Crystal	Symmetry	Case	Theory	Remark	Result
Na₂MgZnAs₂	P4̄m2	-1% (001) biaxial strain	DFT (LDA)	-	E_strain 1.281 meV atom⁻¹; average in-plane normal stress (+ tensile, − compressive) -1.021 GPa
Fe₂Mn	I4/mmm	uniaxial strain ε = -3% along [110]	LAK	doubtful	E_strain -1.798 meV atom⁻¹; tension-positive uniaxial stress 1.082 GPa
In3Ga3Al2N8	Cm	+3% biaxial strain in the (100) plane, other dimensions held	GFN1-xTB (tight binding)	-	E_strain 15.29 meV atom⁻¹; average in-plane normal stress (+ tensile, − compressive) 5.314 GPa
CdZn₃O₄	P3m1	-0.75% (0001) biaxial strain	DFT-PBE	-	E_strain 0.886 meV atom⁻¹; average in-plane normal stress (+ tensile, − compressive) -1.278 GPa
HfTiO₄	I4̄m2	-2.4% biaxial strain parallel to (001), zero out-of-plane strain	revPBE	-	E_strain 22.75 meV atom⁻¹; average in-plane normal stress (+ tensile, − compressive) -11.74 GPa
GaAlN2	P3m1	+2% biaxial strain in the (11-20) plane	DFT-PBE	-	E_strain 10.24 meV atom⁻¹; average in-plane normal stress (+ tensile, − compressive) 7.476 GPa
Hf₂ZrS₅Se	P3m1	+0.75% (0001) biaxial strain	MACE-MPA-0+D3(BJ) (machine-learned potential)	-	E_strain 1.302 meV atom⁻¹; average in-plane normal stress (+ tensile, − compressive) 1.228 GPa
AgCu₂Al₃	Fmm2	+1.6% biaxial strain parallel to (001), zero out-of-plane strain	EAM (force field)	-	E_strain 4.995 meV atom⁻¹; average in-plane normal stress (+ tensile, − compressive) 3.012 GPa